First-principles data

| compound | space group | system | theory | remark | result |
|---|---|---|---|---|---|
| the gas-phase dissociative electron attachment e⁻ + GeEt3 → GeEt2 + C2H5⁻ | - | - | B2GP-PLYP-D3(BJ)//ωB97X-D3(BJ) | not checked against measurements | E_th (thermochemical, 0 K) 2.28 eV |
| bare RuAl(110) surface | - | surface Ru atom (bonded to 6 Al and 4 Ru, and to Cl of the adsorbate; 0.1 Å above the adsorbate-free surface's top heavy atom) beside reacted HCl (split into Cl (on Al and Ru) and H (on Ru)), adsorbed at a surface density of 1.00 × 10¹⁴ per cm² | RPBE ΔSCF on r²SCAN+rVV10 geometries | its lab check passed, but had no case like this; its calibration, in a metal, may not carry over; other products may be lower | Ru 3d5/2 BE (vs. E_F, one-point calibration to experiment) 278.70 eV |
| diamond cubic elemental silicon | Fd3̄m | Au_Si–Cᵢ pair, 0 charge state, S = 3/2, symmetry close to Cs | HSE06 | a state with opposed spins is lower; the ground state is unsure | total net spin on gold atoms 0.30 electrons; total net spin on carbon atoms 0.59 electrons; total net spin on silicon atoms 2.10 electrons |
| amorphous In-Zn oxide (In:Zn = 1:1) | - | Zn atom (bonded to 5 O; to 4 O without the defect; 2.11 Å from the defect) at an O vacancy holding one H (charge +1; as H on metal; the missing O was bonded to 1 In and 3 Zn; nearest metals Zn at 1.9 Å, Zn at 2.0 Å, Zn at 2.1 Å, Zn at 2.7 Å and In at 3.0 Å) | HSE06 on r²SCAN geometries | such values missed their lab check; a learned potential made the glass; includes a lasting rearrangement of the glass | nuclear quadrupole coupling constant C_Q of ⁶⁷Zn 35.2 MHz |
| α-Al2O3 | R-3c | interstitial Cu, charge +1, atom: O with 4 Al at 1.88 to 2.05 Å and 1 Cu at 2.06 Å, 2.1 Å from the defect | HSE06 ΔSCF on r²SCAN geometries | such values missed their lab check | O 1s core-level shift relative to the perfect crystal 0.43 eV |
| CCCC(ads) on IrSi(011) (b < a < c setting) with outermost Si layer | - | - | rev-vdW-DF2 | - | Bader charge on the adsorbate (net) -1.63 e; adsorption-induced work function shift Δφ for a surface area of 1.57 nm² per adsorbate 0.22 eV; largest harmonic frequency of the adsorbed species 1951 cm-1 |
| (101)-oriented α-cristobalite SiO₂ with a single-silanol surface concentration of 4.9 × 10¹⁴ cm⁻² | - | C atom (in C6H17N3Sn; bonded to 2 H and N) of the adsorbed product of the step O-Sn(NMe2)3* + H → O-Sn(NMe2)2(NMeCH2)* + H2 (earlier: Sn(NMe2)4 binds at O-H and loses NMe2 as HNMe2), adsorbed at a surface density of 0.61 × 10¹⁴ per cm² | r²SCAN ΔSCF on r²SCAN+rVV10 geometries | its lab check passed, but had no case like this; the product may have lower forms; about the mean of a spin-split line | E_B(C 1s) (adsorbate-free surface E_vac = 0, calibrated to one experimental line) 290.43 eV |
| indium gallium oxide (amorphous, 1 In per 1 Ga) | - | O atom (bonded to 2 In and 1 Ga at 1.80 to 2.13 Å), quenched, defect-free, sample ID 4 | HSE06 on r²SCAN geometries | such values missed their lab check; a learned potential made the glass | C_Q(¹⁷O) 5.79 MHz |